{"formula": "VY₂AsO₈", "sg": "I4̄m2", "xc": "PBEsol", "average electron effective mass [m_e]": 2.13}